DFT results

Compound  Space group  Functional  Remark  Highest phonon wavenumber at q = 0 (without LO–TO splitting) [1/cm]
tetragonal ZrPd3  I4/mmm  PET-OMat-S (machine-learned potential)  without LO-TO splitting  172
tetragonal FePtCu2  I-4m2  EAM (force field)  without LO-TO splitting  271